DFT results

Compound & Symmetry & System & Functional & Remark & Step-step repulsion strength A (energy per length A/w² at step spacing w) [meV Å] \\
\hline
Rh & Fm3̄m & step edge parallel to [010] between (100) terraces, 1 ML high, unreconstructed & PBEsol & not checked against measurements; not resolved from the numerical error & 98 \\